Calculated properties

According to r2SCAN, SrF2 (space group Fm-3m) (fluorite-type structure, in tension along [110], other stresses relaxed) has a length of the most stretched Sr–F bond at 12.5% tensile strain of 2.679 Å.